Ba2NI in R-3m | LDA | electron effective mass: 0.52 m_0
GaAl6NAs6 in Cm | AM05 | electron effective mass: 0.11 m_0
GeBiSbTe4, two-dimensional crystal, ε_biax = +1% in plane | GGA-PBEsol | electron effective mass: 0.09 m_0
lanthanum lutetium oxide (LaLuO3) in C2/m, uniaxially strained by +2% along [100], zero transverse strain | r²SCAN | electron effective mass: 1.28 m_0
Ge3Sn3N8 in Pm, -2% uniaxial strain along [001] | GGA-PBE | electron effective mass: 0.15 m_0
ordered Cd0.5Zn0.5Cl2 in I-4 | GGA-PBEsol | electron effective mass: 0.45 m_0
Mo2SSe3 in P3m1, +3% shear strain between [1-100] and [11-20] | PBE+D3(BJ) (remark: doubtful) | electron effective mass: 0.56 m_0
Be2KBO3F2 in R32, at a pressure of 10 GPa | r²SCAN (remark: doubtful) | electron effective mass: 0.58 m_0